Crystal; System; Theory; Remark; Anharmonic frequency (Morse estimate) [1/cm]
α-cristobalite SiO2(101) with 4.9 single silanols per nm²; band of the O-H stretch of weakly hydrogen-bonded OH bonded to Si (one mode per cell) at the reacting site before the step Al-O-H* + Hf(NMe2)4 → Al-O-Hf(NMe2)3* + HNMe2 (earlier: AlMe3 monomer binds at O-H and loses Me as CH4, then H2O replaces the grafted group's Me with OH, releasing CH4 (twice)), 1.6 nm² cell; r²SCAN+rVV10; "such values missed their lab check in r2SCAN+rVV10; rough for a hydrogen-bonded group"; 3581
GaN(10-10), with one NH2 on each top Ga and one H on each top N; band of the symmetric N-H stretch of weakly hydrogen-bonded NH2 bonded to Ga (2 modes per cell) at the reacting site before the step N-H* + SiMe3(NMe2) → N-SiMe3* + HNMe2, 1.0 nm² cell; r²SCAN+rVV10; rough for a hydrogen-bonded group; 3226
β-Si3N4(0001) with 6.0 NH2 and 6.0 NH per nm²; band of the N-H stretch of hydrogen-bonded NH bonded to two Si (one mode per cell) at the reacting site after the step N-H* + HfI4 → N-HfI3* + HI, 1.5 nm² cell; r²SCAN+rVV10; "such values missed their lab check in r2SCAN+rVV10; the product may have lower forms; rough for a hydrogen-bonded group"; 2877
zinc-blende ZnS(110) with 1 ML of H₂S (one per surface Zn), one-third dissociated into SH and H; "band of the S-H stretch of weakly hydrogen-bonded SH2 bonded to Zn (the 3rd highest in wavenumber of 4 such; one mode per cell), cell area 1.2 nm²"; r²SCAN+rVV10; rough for a hydrogen-bonded group; 2176
hydroxyl-covered monoclinic ZrO₂(001) with 7.5 bridged OH groups per nm²; "band of the O-H stretch of hydrogen-bonded OH bonded to two Zr (the higher in wavenumber of 2 such; one mode per cell) at the reacting site after the step O-H* + MoO2Cl2 → O-MoO2Cl* + HCl, cell area 1.1 nm²"; r²SCAN+rVV10; "such values missed their lab check in r2SCAN+rVV10; the product may have lower forms; rough for a hydrogen-bonded group"; 3206
4H-SiC(0001) passivated with one OH group per surface silicon; "band of the O-H stretch of hydrogen-bonded OH bonded to Si (the 3rd highest in wavenumber of 3 such; one mode per cell) at the reacting site after the step O-H* + HfCl4 → O-HfCl3* + HCl, cell area 1.0 nm²"; r²SCAN+rVV10; "an idealized termination; the product may have lower forms; rough for a hydrogen-bonded group"; 3170